Computed values

Crystal; Space group; Theory; Result
orthorhombic VCrGe; Pnma; r²SCAN; average volume per atom 14.2 Å^3/atom
tetragonal NbRuRhSn; I-4m2; r²SCAN; "absolute value of the nuclear quadrupole coupling constant of ruthenium 33.3 MHz; Ru NQR frequency ν_NQR (highest line) 9.98 MHz; EFG V_zz (Rh) -2.86 ×10²¹ V/m²; quadrupole asymmetry parameter for rhodium 0.00; EFG V_zz (Sn) 5.06 ×10²¹ V/m²; quadrupole asymmetry parameter for tin 0.00"
tetragonal Nb2Au; I4/mmm; r²SCAN; average volume per atom 17.6 Å^3/atom
AgPdRhO4; Imma; r²SCAN; bulk modulus K 165 GPa
Cs3Hg2CdBr9; P-3m1; r²SCAN+rVV10; "EFG V_zz (Cd) 0.20 ×10²¹ V/m²; quadrupole asymmetry parameter for cadmium 0.00"
cubic La3Rh4Ga4; I-43m; r²SCAN; "Ga 4s PDOS per atom integrated over occupied states 1.2; occupied Ga 4s band centre relative to E_F -6.56 eV; Ga 4p PDOS per atom integrated over occupied states 2.0; occupied Ga 4p band centre relative to E_F -2.46 eV"
Cs2CdHfS4; Fddd; r²SCAN+rVV10; "EFG V_zz (Hf) 3.83 ×10²¹ V/m²; quadrupole asymmetry parameter for hafnium 0.80; absolute value of the nuclear quadrupole coupling constant of hafnium 312 MHz; Hf NQR frequency ν_NQR (highest line) 62.2 MHz; EFG V_zz (S) 7.01 ×10²¹ V/m²; quadrupole asymmetry parameter for sulfur 0.18"
tetragonal Ba2PtO4; I41/acd; HSE; calculated band-gap energy 1.13 eV
rhombohedral NaFeO3; R-3; r²SCAN+U; "conduction-band density-of-states effective mass 13 m0; effective conduction band density of states (300 K) 1.1e+21 cm^-3; energy separation to the next conduction band of the same spin 0.16 eV; effective mass of a hole (m*_h) 3.0 m0; valence band DOS mass 8.6 m0; VB effective density of states at 300 K 6.3e+20 cm^-3"
CaTiN2; Pna21; r²SCAN; "EFG V_zz (Ca) -1.39 ×10²¹ V/m²; quadrupole asymmetry parameter for calcium 0.89; absolute value of the nuclear quadrupole coupling constant of calcium 1.37 MHz; Ca NQR frequency ν_NQR (highest line) 0.269 MHz; EFG V_zz (Ti) 2.76 ×10²¹ V/m²; quadrupole asymmetry parameter for titanium 0.24"
K3Pr2PmO6; C2/m; r²SCAN; "shortest Pm–O distance 2.40 Å; shortest Pr–O distance 2.44 Å; shortest K–O distance 2.82 Å"
orthorhombic Y2AuGe; Amm2; r²SCAN; "shortest Au–Ge distance 2.82 Å; shortest Y–Au distance 3.01 Å"
orthorhombic Sr2Mg3; Cmce; r²SCAN; average volume per atom 35.7 Å^3/atom
orthorhombic YAgSi2; Cmcm; r²SCAN; "ratio of absorption cross-section to particle volume for a small sphere suspended in water at wavelengths of 400 to 700 nm 15 μm²/μm³; ratio of absorption cross-section to particle volume for a small sphere suspended in water at wavelengths of 700 to 1350 nm 5.3 μm²/μm³"
orthorhombic HoRuB2; Pnma; r²SCAN; "Ho 5d PDOS per atom integrated over occupied states 2.1; occupied Ho 5d band centre relative to E_F -2.89 eV; Ru 4d PDOS per atom integrated over occupied states 7.1; occupied Ru 4d band centre relative to E_F -2.83 eV; B 2p PDOS per atom integrated over occupied states 2.5; occupied B 2p band centre relative to E_F -3.96 eV"
tetragonal Ti5Ru4Ir; P4/mmm; r²SCAN; g(E_F) 0.35 per eV per atom